DFT results

formula & system & method & remark & result \\
\hline
wurtzite AlN with Ca on 4.17% of the cation sites and V on 2.08% of the cation sites & stress-free, one quasi-random Al45Ca2VN48 cell, uniform polarization reversal through the layered hexagonal structure & HSE06 on r2SCAN+rVV10 geometries & - & calculated band gap (at the transition state) 1.69 eV \\
monoclinic HfO₂, space group P21/c, with La on 6.25% and W on 3.12% of cation sites & zero pressure, one Hf₂₉La₂WO₆₄ SQS & LDA & not checked against measurements & calculated band gap (counting any defect levels) 2.46 eV \\
perovskite BaTiO₃ with 1 Ba replaced by Mg in a supercell of 8 formula units & fully relaxed, space group P4mm & DD-PBE0 on r2SCAN+rVV10 geometries & not checked against measurements & calculated band gap 3.36 eV \\
TiO₂:Ge (rutile, 4 Ge_Ti in 8 f.u.) & one SQS supercell relaxed to zero stress, Cm symmetry & DD-PBE0 on r2SCAN+rVV10 geometries & not checked against measurements & calculated band gap 3.16 eV \\
180° polarization domain wall on the (100) plane of orthorhombic Hf₀.₅Zr₀.₅O₂ (space group No. 29, Pca2_1) & with the tetragonal pattern reversed and the polar layers in register, cations ordered in planes that alternate along c, at -1% biaxial strain across the polar axis & HSE06 on r2SCAN+rVV10 geometries & not checked against measurements & calculated band gap (of a single domain, on the supercell's k-mesh) 5.64 eV; calculated band gap (with the walls, on the supercell's k-mesh) 5.51 eV; E_VBM − E_VBM(single domain) 0.14 eV; change in conduction band minimum from the single-domain value 0.00 eV \\
bilayer of WSSe (Se-W-S from the bottom) on MoSSe (S-Mo-Se from the bottom) in AbA BcB stacking & site order bottom to top, uppercase = anion, coherently strained layers & HSE06 on r2SCAN+rVV10 geometries & not checked against measurements & calculated band gap 1.75 eV \\
the 180° domain wall on (31-40) in wurtzite CuI & an IDB* with a kink every 3½ cells, whose step moves those kinks, at -3% biaxial strain across the polar axis & r2SCAN+rVV10 & not checked against measurements; small changes of the gap are unreliable & calculated band gap (of a single domain, on the supercell's k-mesh) 1.72 eV; calculated band gap (with the walls, on the supercell's k-mesh) 1.66 eV; E_VBM − E_VBM(single domain) -0.05 eV; change in conduction band minimum from the single-domain value -0.10 eV \\
Ge-substituted Hf₀.₅Zr₀.₅O₂ with the tetragonal P42/nmc structure and an Ge cation fraction of 6.25% & εxx = εyy = -2% referred to the polar phase's (001) plane, this phase's own lowest-energy orientation, one SQS realization, Hf₁₅Zr₁₅Ge₂O₆₄ & r2SCAN+rVV10 & not checked against measurements & calculated band gap (counting any defect levels) 4.73 eV \\
polar orthorhombic (Pca21) ZrO2 with Nd on 6.25% of the cation sites and compensating vacancies on 1.56% of the O sites & stress-free, one quasi-random Zr30Nd2O63 cell, lowest unconstrained path found for polarization reversal in 32 formula units & HSE06 on r2SCAN+rVV10 geometries & 4f levels left out & calculated band gap (at the transition state) 5.10 eV \\
Nb/N co-substituted tetragonal HfO₂ of space group P42/nmc, with Nb on 12.5% of cation sites and N on 6.25% of anion sites & zero pressure, one Hf₂₈Nb₄O₆₀N₄ SQS & r2SCAN+rVV10 & not checked against measurements & calculated band gap (counting any defect levels) 3.45 eV \\
wz-AlN:Mg,Si with 8.33% Mg and 8.33% Si as percentages of all cation sites & (0001) growth plane, +2% biaxial strain, disorder represented by a single quasi-random Al₄₀Mg₄Si₄N₄₈ supercell & HSE06 on r2SCAN+rVV10 geometries & this method missed its lab check & calculated band gap (counting any defect levels) 4.61 eV \\
wurtzite AlN with B on 12.5% of the cation sites and Y on 12.5% of the cation sites & stress-free, one quasi-random Al36B6Y6N48 cell & HSE06 on r2SCAN+rVV10 geometries & this method missed its lab check & calculated band gap (counting any defect levels) 3.83 eV \\
vacancy-compensated Mg-doped Pca2₁ HfO₂, Mg on 3.12% of cation sites and vacancies on 1.56% of O sites & εxx = εyy = +1% referred to the polar phase's (111) plane, this phase's own lowest-energy orientation, one SQS realization, Hf₃₁MgO₆₃ & LDA & not checked against measurements & calculated band gap (counting any defect levels) 3.73 eV \\
Mg-substituted wurtzite AlN, 18.8% on cation sites, with 6.25% of N sites vacant to compensate & zero pressure, one Al₃₉Mg₉N₄₅ SQS & PBEsol & the same calculation in HSE06 missed its lab check & calculated band gap (counting any defect levels) 0.96 eV \\
Ni-doped, O-deficient tetragonal Hf₀.₅Zr₀.₅O₂ (P42/nmc) with Ni on 6.25% of cation sites and compensating vacancies on 3.12% of O sites & zero pressure, one Hf₁₅Zr₁₅Ni₂O₆₂ SQS & r2SCAN & not checked against measurements; the tetragonal cell has distorted in this method & calculated band gap (counting any defect levels) 2.74 eV \\
wurtzite GaN with Ca on 12.5% of the cation sites and compensating vacancies on 4.17% of the N sites & stress-free, one quasi-random Ga42Ca6N46 cell & LDA & the same calculation in HSE06 missed its lab check & calculated band gap (counting any defect levels) 0.21 eV \\
polar orthorhombic (Pca21) ZrO₂ with Gd on 3.12% of the cation sites and Nb on 3.12% of the cation sites & no applied stress, one quasirandom Zr₃₀GdNbO₆₄ supercell, single-domain homogeneous reversal, Pbcm-mediated, O crossing from one side of the cation planes to the other & HSE06 on r2SCAN+rVV10 geometries & 4f levels left out & calculated band gap (at the transition state) 4.80 eV \\
bulk wurtzite Ga0.67Sc0.33N & ordered alloy with zigzag chains of the rarer cation, stress-free & LDA on r2SCAN+rVV10 geometries & not checked against measurements & calculated band gap 3.09 eV \\
rutile TiO2 with 1 Zr for Ti in 8 formula units & (101) film clamped to the lattice of RuO2, space group P-1 & DD-PBE0 on r2SCAN+rVV10 geometries & not checked against measurements; for one orientation of the dopants & calculated band gap 3.20 eV \\
Pb-doped, O-deficient tetragonal Hf₀.₅Zr₀.₅O₂ (P42/nmc) with Pb on 9.38% of cation sites and compensating vacancies on 4.69% of O sites & zero pressure, one Zr₁₅Hf₁₄Pb₃O₆₁ SQS & HSE06 on r2SCAN+rVV10 geometries & not checked against measurements; the tetragonal cell is distorted, and is tetragonal only on average & calculated band gap (counting any defect levels) 4.33 eV \\
TiO₂:Sn (rutile, 1 Sn_Ti in 8 f.u.) & C2/m phase, (001) film, biaxial strain of 0% & HSE06 on r2SCAN+rVV10 geometries & not checked against measurements & calculated band gap 3.53 eV \\
strontium-doped Hf₀.₅Zr₀.₅O₂, monoclinic P21/c polymorph, 6.25% cation-site substitution, 3.12% of O sites vacant as compensation & zero pressure, one Hf₁₅Zr₁₅Sr₂O₆₂ SQS & HSE06 & not checked against measurements & calculated band gap (counting any defect levels) 5.39 eV \\
wz-AlN:Zn,Zr with 16.7% Zn and 16.7% Zr as percentages of all cation sites & (0001) growth plane, +2% biaxial strain, disorder represented by a single quasi-random Al₃₂Zn₈Zr₈N₄₈ supercell & HSE06 on r2SCAN+rVV10 geometries & this method missed its lab check & calculated band gap (counting any defect levels) 2.93 eV \\
ZrO₂ with the monoclinic P21/c crystal structure & εxx = εyy = -3% referred to the polar phase's (001) plane, this phase's own lowest-energy orientation & HSE06 on r2SCAN+rVV10 geometries & not checked against measurements & calculated band gap 5.33 eV \\